r2SCAN meta-GGA run on Nb4W3Mo2 (P-3m1), (10-10) surface, 15.6 Å film finished: γ_surf = 3.23 J/m²
HISS run on In₃AsSSe₂(100) surface (Pmn2₁), t_film = 8.2 Å (remark: doubtful: it includes the strain energy of another functional's geometry) finished: γ_surf = 0.37 J/m²
r²SCAN+rVV10 run on ordered V₂In₀.₅Ga₀.₅C(112̄0) surface (P6̄m2), t_film = 5.9 Å (remark: doubtful: it includes the strain energy of another functional's geometry) finished: γ_surf = 2.77 J/m²
MS-B86bl run on ZrMoSi (zirconium molybdenum silicide) (Pnma), (001) slab, t_film = 12.3 Å (remark: doubtful: it includes the strain energy of another functional's geometry) finished: γ_surf = 2.47 J/m²
PET-OMat-S (machine-learned potential) run on V2CrCo (P4/mmm), (110) surface, 6.1 Å film finished: γ_surf = 2.68 J/m²
r2SCAN meta-GGA run on Hf₂NbMoC₄ (hafnium niobium molybdenum carbide) (R3m), (112̄0) slab, t_film = 6.4 Å finished: γ_surf = 3.19 J/m²
HSE06 hybrid DFT run on WTl₂Cl₄Br₂(001) surface (C2/m), t_film = 11.4 Å (remark: doubtful: it includes the strain energy of another functional's geometry) finished: γ_surf = 0.01 J/m²
r2SCAN meta-GGA run on Y₆PdBi₂ intermetallic (P6̄2m), (101̄0) slab, t_film = 7.2 Å finished: γ_surf = 0.85 J/m²
DFT-LDA run on CdHgZnTe₃ (cadmium mercury zinc telluride) (P3m1), (112̄0) slab, t_film = 9.0 Å (remark: doubtful: it includes the strain energy of another functional's geometry) finished: γ_surf = 0.29 J/m²
EAM (force field) run on Fe3PtPd2 (Pmmm), (110) surface, 6.5 Å film finished: γ_surf = 1.84 J/m²
optB88-vdW run on HfV₆Sn₆ intermetallic (P6/mmm), (101̄1) slab, t_film = 4.1 Å (remark: doubtful: it includes the strain energy of another functional's geometry) finished: γ_surf = 1.13 J/m²
N12 run on Ca₃WN₃ (calcium tungsten nitride) (P6₃/m), (0001) slab, t_film = 12.5 Å (remark: doubtful: it includes the strain energy of another functional's geometry) finished: γ_surf = 0.59 J/m²
MS-B86bl run on WCr₂ intermetallic (P6₃/mmc), (101̄0) slab, t_film = 12.4 Å (remark: doubtful: it includes the strain energy of another functional's geometry) finished: γ_surf = 3.34 J/m²
DFT (PBEsol) run on Mg₃TaPd₄ intermetallic (P4/mmm), (110) slab, t_film = 8.3 Å finished: γ_surf = 1.59 J/m²
PET-OMat-S (machine-learned potential) run on Ga3Al2P5 (C2), (100) surface, 12.9 Å film finished: γ_surf = 1.22 J/m²
SevenNet-0 (machine-learned potential) run on CoPdNi₄ intermetallic (P3m1), (112̄0) slab, t_film = 7.6 Å finished: γ_surf = 1.77 J/m²
HSE06 hybrid DFT run on NiLaO₆I(112̄0) surface (P312), t_film = 5.2 Å finished: γ_surf = 1.27 J/m²
r²SCAN+SOC run on Ta₂AuAl intermetallic (P4mm), (110) slab, t_film = 4.0 Å (remark: doubtful: it includes the strain energy of another functional's geometry) finished: γ_surf = 2.01 J/m²
DFT-LDA run on Ag₃In intermetallic (Pmmn), (100) slab, t_film = 7.1 Å (remark: doubtful: it includes the strain energy of another functional's geometry) finished: γ_surf = 1.07 J/m²
r2SCAN meta-GGA run on Ni₂CuAl intermetallic (I4/mmm), (100) slab, t_film = 5.6 Å finished: γ_surf = 2.20 J/m²
DFT (PBEsol) run on ordered RuGe₀.₅Si₀.₅(110) surface (Fm3̄m), t_film = 6.3 Å finished: γ_surf = 1.74 J/m²
DFT (PBEsol) run on RhCo intermetallic (I4₁/amd), (110) slab, t_film = 6.4 Å finished: γ_surf = 2.77 J/m²
DFT-LDA run on BeHg5Te6 (Cm), (010) surface, 13.5 Å film (remark: doubtful: it includes the strain energy of another functional's geometry) finished: γ_surf = 0.30 J/m²
HSE12s run on Sr₃PtGa₃Ge₂ (strontium platinum gallium germanide) (P6̄2m), (101̄0) slab, t_film = 6.2 Å (remark: doubtful: it includes the strain energy of another functional's geometry) finished: γ_surf = 0.86 J/m²